Within r²SCAN, cubic VMnRuZn (F-43m) (remark: doubtful) is found to have an E_f of -0.23 eV/atom.